Simulation summary

[r2SCAN meta-GGA] Ni₉Sn₂Sb (P4/mmm): lattice constant a = 3.688 Å, lattice constant c = 11.06 Å
[r2SCAN meta-GGA] rock-salt scandium arsenide: lattice constant a = 5.475 Å, density = 4.853 g/cm³, mean distance to the nearest neighbour = 2.737 Å, shortest distance between two atoms = 2.737 Å [measured: a = 5.464 Å (NaCl type, 298 K)]